Compound, Space group, Case, Method, Remark, Result
planar-constrained hexagonal h-GaN with 16.7% of the cations replaced by Gd, -, "+3% biaxial strain relative to the wurtzite phase's (0001) plane, one Ga40Gd8N48 SQS cell", HSE06 on r²SCAN+rVV10 geometries, this method missed its lab check; 4f levels left out, calculated band gap (counting any defect levels) 2.37 eV
gas-phase DEA reaction TaF4(NH2) + e⁻ → TaF3(NH2) + F⁻, -, -, ωB97M-V//ωB97X-D3(BJ), not checked against measurements, thermochemical threshold energy at 0 K 2.89 eV
the reaction Ta(CH3)Cl* → TaCl* + CH3* on Si-terminated TaSi2(10-12), -, -, r²SCAN+rVV10//rev-vdW-DF2, the same calculation in rev-vdW-DF2 missed its lab check, activation barrier from the adsorbed reactant 0.61 eV
H/Si(111) at a coverage of one H on every top-layer Si atom, -, "etch step (*Si)3SiBr + HBr(g) → (*Si)2SiBr2 + *SiH (HBr breaking the Si-Si back bond), simulation box with 1.15 nm² in-plane area", rev-vdW-DF2//r²SCAN+rVV10, not checked against measurements, adsorption energy before reaction (negative if bound) -0.21 eV
amorphous-phase InGaZnO4, -, "O atom (neighbours Ga at 1.91 Å (which has 4 O), Ga at 1.94 Å (4 O), In at 2.20 Å (5 O), Zn at 2.24 Å (4 O); 3.59 Å from the defect) at an O vacancy (charge 0; the missing O was bonded to 1 In, 1 Ga and 2 Zn; nearest metals Ga at 1.7 Å, Zn at 1.8 Å, Zn at 2.3 Å, In at 2.4 Å and Zn at 3.2 Å)", DFT (r2SCAN), such values missed their lab check; a learned potential made the glass, quadrupole coupling C_Q of ¹⁷O 3.16 MHz; field-gradient asymmetry η 0.83
clean Ge(001)-2×1, -, "reaction SiH2Cl2(g) → SiHCl2* + H* (dissociative adsorption; SiHCl2 goes to the Sn atom and H to the Ge atom) at neighbouring atoms of two dimers in one row (bare Ge and bare Sn), 2.56 nm² cell", transition-state theory on rev-vdW-DF2//r²SCAN+rVV10, r2SCAN+rVV10 missed its lab check on barriers, "log10 of the rate of crossing the barrier in s⁻¹ (from the gas at 1 Torr, per free site, 300 °C) -1.3; log10 of the rate of crossing the barrier in s⁻¹ (from the gas at 1 Torr, per free site, 400 °C) -0.9; log10 of the rate of crossing the barrier in s⁻¹ (from the gas at 1 Torr, per free site, 500 °C) -0.6; log10 of the rate constant of crossing the barrier in s⁻¹ (from the adsorbed state, 300 °C) 6.9; log10 of the rate constant of crossing the barrier in s⁻¹ (from the adsorbed state, 400 °C) 7.5; log10 of the rate constant of crossing the barrier in s⁻¹ (from the adsorbed state, 500 °C) 8.1"
dissociative electron attachment to gas-phase GaClBr yielding GaCl⁻ + Br, -, -, r²SCAN-D4//ωB97X-D3(BJ), not checked against measurements, thermochemical threshold energy at 0 K 1.42 eV
elementary step cyclo[CH(SiH3)CHCHCHCH]* → cyclo[CH(SiH2)CHCHCHCH]* + H* over Si-terminated MoSi2(112) (tetragonal phase), -, -, harmonic transition-state theory on RPBE//rev-vdW-DF2, -, log10 of the forward rate constant in s⁻¹ (200 °C) -3.1; log10 of the forward rate constant in s⁻¹ (300 °C) -0.6; log10 of the forward rate constant in s⁻¹ (400 °C) 1.2; log10 of the reaction probability per collision from the gas (300 °C) -14.2
W on N's site in free-standing monolayer h-BN, -, -, hybrid DFT (HSE06), "such sites, shapes and spins missed their lab check", "distance from the W atom to its nearest neighbour, B (charge +1) 1.97 Å; Bader charge of the W atom (charge +1) 0.44 e; net spin moment (charge 0) 3 μB; distance from the W atom to its nearest neighbour, B (charge 0) 2.13 Å; Bader charge of the W atom (charge 0) 0.28 e; net spin moment (charge -1) 2 μB"
Σ7 (41-50)[0001] symmetric tilt grain boundary in hcp Hf, -, -, DFT (r2SCAN), not checked against measurements, work of cleaving the perfect crystal on the boundary's planes 4.27 J/m²
a (001) superlattice of rutile TiO2 and GeO2, -, "2 and 2 cation planes in turn, stress-free, space group P-421m", DFT (PBEsol), not checked against measurements, "lowest zone-center optical phonon (12-atom cell, no LO-TO splitting) 45 cm-1; highest zone-center optical phonon (12-atom cell, no LO-TO splitting) 799 cm-1"
amorphous InGaZnO_x (In/Ga/Zn molar ratio 1/3/2), -, "O atom (neighbours Ga at 1.86 Å (which has 4 O), Zn at 1.89 Å (3 O), Ga at 1.99 Å (5 O); 2.43 Å from the defect) at interstitial H (charge 0; as H on metal; nearest metals Zn at 1.7 Å, Zn at 1.9 Å, Zn at 2.7 Å, In at 2.8 Å and Zn at 2.8 Å)", DFT (r2SCAN), a learned potential made the glass; this form is never the stable one in HSE06, isotropic ¹⁷O hyperfine coupling -22.5 MHz; principal ¹⁷O hyperfine value (smallest in size) -5.2 MHz; principal ¹⁷O hyperfine value (middle in size) -5.4 MHz; principal ¹⁷O hyperfine value (largest in size) -57.0 MHz
gas-phase dissociative electron attachment e⁻ + ZnCl(hmds) → Zn(hmds) + Cl⁻, -, hmds: bis(trimethylsilyl)amido, PBE0-D3(BJ)//ωB97X-D3(BJ), not checked against measurements, thermochemical threshold energy at 0 K 1.06 eV
an isolated pair of neutral Cu and Se atoms, -, "lowest electronic state found, positive if the Se end is positive", scalar-relativistic r²SCAN, -, dipole moment (0.6 Å apart) 0.09 D; dipole moment (0.7 Å apart) 0.53 D; dipole moment (0.8 Å apart) 0.86 D; dipole moment (0.9 Å apart) 0.23 D; dipole moment (1 Å apart) -0.36 D; dipole moment (1.1 Å apart) -1.00 D
an isolated pair of neutral Be and Hg atoms, -, "lowest electronic state found, head-on collision, by centre-of-mass energy", scalar-relativistic CCSD(T), not checked against measurements, distance of closest approach (at 1 eV) 2.020 Å; distance of closest approach (at 3 eV) 1.732 Å; distance of closest approach (at 10 eV) 1.406 Å; distance of closest approach (at 30 eV) 1.117 Å; distance of closest approach (at 100 eV) 0.839 Å; distance of closest approach (at 300 eV) 0.608 Å
Si2ON2, Cmc21, As on N's site, DFT (r2SCAN), this charge state isn't settled, Bader charge of the As atom (defect charge -3) -1.52 e